When tetragonal MnFe2Rh3 (P4/mmm) is calculated with r²SCAN, the wavelength (dip in reflectance) is 420 nm and the reflectance (dip in reflectance) is 57 %.
When tetragonal La2Pd5Si (I4mm) is calculated with r²SCAN, the wavelength (dip in reflectance) is 420 nm and the reflectance (dip in reflectance) is 38 %.
We ran r²SCAN on hexagonal Ca3IrGa3Ge2 (P-62m) and found that its wavelength (dip in reflectance) is 400 nm and its reflectance (dip in reflectance) is 43 %.
When tetragonal DyAgSb2 (P4/nmm) is calculated with r²SCAN, the wavelength (dip in reflectance) is 490 nm and the reflectance (dip in reflectance) is 44 %.
When tetragonal TiPd5Ag2 (I4/mmm) is calculated with r²SCAN, the wavelength (dip in reflectance) is 740 nm and the reflectance (dip in reflectance) is 61 %.
We ran r²SCAN on tetragonal Pd3PtSe4 (P42/m) and found that its wavelength (dip in reflectance) is 440 nm and its reflectance (dip in reflectance) is 35 %.
When tetragonal Ba4Pt2Au (I-42d) is calculated with r²SCAN, the wavelength (dip in reflectance) is 520 nm and the reflectance (dip in reflectance) is 19 %.
We ran r²SCAN on hexagonal TiSnS2 (P63/mmc) and found that its wavelength (dip in reflectance) is 660 nm and its reflectance (dip in reflectance) is 44 %.